Calculated properties

LDA run on NiAl5 in P2/m, (001) surface, 19.7 Å film (remark: doubtful: it includes the strain energy of another functional's geometry) finished: γ_surf = 1.02 J/m2